Calculations on Cr1 Ge1 S2 (No. 166) (constrained to the CrSnS$_2$ lattice) with HSE yield a magnetic moment per atom of 0.74 Bohr magnetons per atom.

Calculations on Hf2 In1 Mg1 (No. 225) with GGA-PBEsol (remark: without LO-TO splitting) yield an ω$_{max}$(Γ) of 253 cm^-1.

With HSE, we obtain for ordered ScP$_{0.25}$As$_{0.75}$ (No. 65) (+1.5% strain applied along the [010] axis) a mean density of states in a window of roughly ±0.2 eV centred on E$_F$ of 0.079 states/eV per atom, an E$_{strain}$ of 2.588 meV/atom and a tension-positive uniaxial stress of 2.711 GPa.

Calculations on Au1 Y3 Zn2 (No. 164) with GGA-PBEsol yield an electrical resistivity at 300 K of 58.3 uOhm cm.

With r2SCAN+SOC, we obtain for Ca1 In1 Mg1 Zn3 (No. 139) (remark: doubtful) a mean density of states in a window of roughly ±0.4 eV centred on E$_F$ of 0.283 states/eV per atom.

Calculations on NaInGeF6 (P312) with PET-MAD-S 1.6 (machine-learned potential) yield a G$_{VRH}$ of 6.47 GPa, an isotropic Young's modulus in the Voigt–Reuss–Hill (VRH) scheme of 17.92 GPa, an elastic tensor component C$_{11}$ of 41.34 GPa, an elastic tensor component C$_{12}$ of 29.77 GPa, an elastic tensor component C$_{13}$ of 18.17 GPa and an elastic tensor component C$_{33}$ of 29.73 GPa.

Calculations on ordered Sn$_{0.5}$Ge$_{0.5}$ (No. 187) with r2SCAN+SOC yield an atomic volume of 28.8 Å³ per atom.

With PET-MAD-S 1.6 (machine-learned potential), we obtain for Ag2 Ga1 Sc1 Se4 (No. 82) (remark: without LO-TO splitting) an ω$_{max}$(Γ) of 268 cm^-1.